Q: What does HSE06-D3(BJ)//r2SCAN+rVV10 give for the etch step (*Si)(*SiH)2Si• + CH2F2(g) → (*Si)(*SiH)2SiF + CH2F(g) (the dangling bond taking F from CH2F2) on (110)-oriented silicon in which every top surface atom carries one H atom (supercell cross-section 1.25 nm²) (remark: its k-points omit Γ, so the gap may be too wide)?
A: The theoretical band gap of the thin slab before the reaction step, including surface states is 1.57 eV, the slab HOMO energy vs. vacuum before the reaction step is -5.28 eV, the vacuum-referenced lowest unoccupied eigenvalue of the slab prior to the step is -3.71 eV, the theoretical thin-slab bandgap (transition state, surface states included) is 1.11 eV, the theoretical HOMO–LUMO gap of the thin slab after the step (including surface states, any gaseous product removed) is 2.51 eV and the vacuum-aligned highest occupied level of the product slab, free of gaseous products is -5.69 eV.